Computed values

Formula  Space group  Theory  Transport spin polarization Pt [%]
Ce5V2O12  P1  r²SCAN+U  100
orthorhombic U2PaS6  No. 71  r²SCAN  100